We ran transition-state theory on ωB97M-V//r²SCAN+rVV10 on the reaction Hf(NMe2)4 → HfC8H24N4(H)* (in which the surface's O-H bond parts, with what it took from the surface in brackets; Hf(NMe2)4 = tetrakis(dimethylamido)hafnium) at a full inhibitor layer of 1-hexyne (bound by BuCCH + OH* → C6H9* + H2O; 5.0 per nm²), less one molecule per cell, on amorphous HfO₂ with 6.7 OH/nm² (10 Pa gas pressure, 1.19 nm² cell) (remark: not checked against measurements; from a constrained structure, not a true saddle; one patch of a glass that a learned potential made; the product can fall back, so it assumes a further step that takes 1 s; the top may be a constrained point on the way into the layer; with estimated vibrations) and found that its base-10 logarithm of the per-site net rate in s⁻¹ at 150 °C, assuming no competing reactions is -7.0, its base-10 logarithm of the per-site net rate in s⁻¹ at 250 °C, assuming no competing reactions is -9.7 and its base-10 logarithm of the per-site net rate in s⁻¹ at 350 °C, assuming no competing reactions is -11.5.
We ran transition-state theory on r²SCAN+rVV10 on the reaction MoCl5 → MoCl4* + Cl* at a full inhibitor layer of imidazole (bound by imidazole → C3H3N2* + ½ H2; 6.1 per nm²), less one molecule per cell, on clean W(110) (10 Pa gas pressure, 1.48 nm² cell) (remark: not checked against measurements; each molecule is taken to wait as the bound ion; the adsorbed precursor is ionized, so this holds only at about one per cell; the inhibitors move aside, over an unknown barrier; the product can fall back, so it assumes a further step that takes 1 s; with estimated vibrations) and found that its base-10 logarithm of the per-site net rate in s⁻¹ at 250 °C, assuming no competing reactions is -5.7, its base-10 logarithm of the per-site net rate in s⁻¹ at 400 °C, assuming no competing reactions is -4.6 and its base-10 logarithm of the per-site net rate in s⁻¹ at 550 °C, assuming no competing reactions is -3.9.